DFT results

[DFT-r2SCAN] amorphous InGaZnO4 of low density (4.75 g/cm³), Zn atom (neighbours O at 1.89, 1.94 and 2.16 Å; H at 1.82 Å; nearest metal Zn at 2.83 Å; 1.82 Å from the defect) at an O vacancy holding two H (charge 0; as two H on metals; the missing O was bonded to 1 In and 3 Zn; nearest metals Zn at 1.9 Å, In at 2.0 Å, Zn at 2.1 Å, Zn at 2.9 Å and Zn at 3.1 Å) (remark: such values missed their lab check; a learned potential made the glass): C_Q(⁶⁷Zn) = -29.7 MHz, electric-field-gradient (EFG) asymmetry η = 0.51